DFT results

BiAgO2 in P21/m by DD-RSH-CAM with spin-orbit coupling => calculated excess of the least direct gap over the band gap by DD-RSH-CAM 0.51 eV
BeP2N4 in Fd-3m by DD-RSH-CAM => calculated excess of the least direct gap over the band gap by DD-RSH-CAM 0.17 eV
Zn4CdSe5 in I-4 by DD-RSH-CAM with spin-orbit coupling => calculated excess of the least direct gap over the band gap by DD-RSH-CAM 0.00 eV
GaPrO3 in R-3c by DD-RSH-CAM (remark: 4f levels left out) => calculated excess of the least direct gap over the band gap by DD-RSH-CAM 0.05 eV
GaMgAgSe3 in Cm by DD-RSH-CAM with spin-orbit coupling => calculated excess of the least direct gap over the band gap by DD-RSH-CAM 0.05 eV
RaGe7N10 in Pc by DD-RSH-CAM with spin-orbit coupling => calculated excess of the least direct gap over the band gap by DD-RSH-CAM 0.07 eV
SnZrO4 in P2/c by DD-RSH-CAM with spin-orbit coupling => calculated excess of the least direct gap over the band gap by DD-RSH-CAM 0.06 eV
InAgSiS4 in I-4 by DD-RSH-CAM with spin-orbit coupling => calculated excess of the least direct gap over the band gap by DD-RSH-CAM 0.30 eV